DFT results

compound	functional	remark	E_m(Ti_Ir–V_Ir) [eV]
lattice diffusion of Ti in fcc Ir	r2SCAN	this method missed its lab check	2.86